Si: the Si(001) surface with 1 Br, 1 P and 1 Si added, structure 67123c by r2SCAN => net change in energy since the start -1.48 eV